DFT results

compound, case, method, remark, C_Q (e²qQ/h) of ¹⁷O [MHz]
amorphous In-Zn mixed oxide with a molar In-to-Zn ratio of 1:5, "O atom (bonded to 4 Zn at 1.92 to 2.00 Å), undefected host, quenched structure no. 5", r2SCAN with semicore states, such values missed their lab check; a learned potential made the glass, -1.56
amorphous In-Ga-Zn-O (In:Ga:Zn = 3:2:1), "O atom (bonded to 2 In and 1 Ga; to 3 In and 1 Ga without the defect; 2.73 Å from the defect) at an O vacancy holding two H (charge 0; as two H on metals; the missing O was bonded to 3 In and 1 Ga; nearest metals In at 2.1 Å, Ga at 2.2 Å, In at 2.4 Å, In at 2.4 Å and Ga at 3.7 Å)", HSE06 on r2SCAN geometries, such values missed their lab check; a learned potential made the glass, 4.40
amorphous InGaZnO4 (cooled at 3 K/ps), "O atom (bonded to 1 In and 2 Ga at 1.84 to 2.05 Å), defect-free, quenched sample 6", r2SCAN with semicore states, such values missed their lab check; a learned potential made the glass, 5.48
amorphous Ga-Zn oxide (Ga:Zn = 5:1), "O atom (bonded to 3 Ga at 1.81 to 1.93 Å), defect-free, quenched sample 5", LAK on r2SCAN geometries, such values missed their lab check; a learned potential made the glass, 5.10
amorphous Ga-Zn mixed oxide with a molar Ga-to-Zn ratio of 1:2, "O atom (bonded to 1 Ga and 3 Zn at 1.86 to 2.16 Å) (the lower in coupling of 2 such), undefected host, quenched structure no. 4", LAK on r2SCAN geometries, such values missed their lab check; a learned potential made the glass, -3.38
amorphous In-Ga-Zn-O (In:Ga:Zn = 10:1:1), "O atom (bonded to 3 In and 1 Zn; 2.81 Å from the defect) at interstitial H (charge -1; as H on metal; nearest metals Zn at 1.8 Å, In at 1.9 Å, In at 2.9 Å, In at 3.3 Å and In at 3.4 Å)", LAK on r2SCAN geometries, such values missed their lab check; a learned potential made the glass; the structure isn't a minimum in HSE06; usually not the lowest form at this charge, 1.82
amorphous In-Ga-Zn-O (In:Ga:Zn = 2:1:2), "O atom (bonded to 2 In and 1 Ga; to 2 In and 2 Ga without the defect; 2.26 Å from the defect) at an O vacancy (charge +2; the missing O was bonded to 1 In, 1 Ga and 2 Zn; nearest metals Ga at 2.1 Å, Zn at 2.4 Å, In at 2.6 Å, Zn at 2.8 Å and In at 3.1 Å)", LAK on r2SCAN geometries, such values missed their lab check; a learned potential made the glass; includes a lasting rearrangement of the glass, 4.59
amorphous In-Ga mixed oxide with a molar In-to-Ga ratio of 1:1, "O atom (bonded to 3 In and 1 Ga; 3.67 Å from the defect) at an O vacancy holding one H (charge -1; as H on metal; the missing O was bonded to 3 In and 1 Ga; nearest metals Ga at 1.7 Å, In at 2.0 Å, In at 2.4 Å, In at 2.7 Å and In at 2.9 Å)", LAK on r2SCAN geometries, "such values missed their lab check; a learned potential made the glass; the structure isn't a minimum in HSE06; it may ionize in a larger cell; metals trap two of the electrons, and in HSE06 such forms are almost never as stable as charge +1", 3.83